First-principles data

| Compound | Space group | Case | Method | Energy relative to the unstrained cell [meV/atom] | Mean in-plane stress, positive in tension [GPa] |
|---|---|---|---|---|---|
| NaBaZrBiO6 | F-43m | +2.4% biaxial strain in the (001) plane | LDA | 16.35 | 7.665 |